Calculated properties

ditungsten carbide (W2C) (P-31m, trigonal), Mn solute, element-rich limits at μi = μi(pure element) or where a vacancy formation energy reaches zero, other compounds neglected by r2SCAN (remark: this method missed its lab check; this route is in doubt) => W-rich equilibrium activation enthalpy of diffusion via V_W, with its most stable site as the zero of energy 4.11 eV, Q (V_W mechanism, equilibrium, C-rich, from the most stable site) 4.07 eV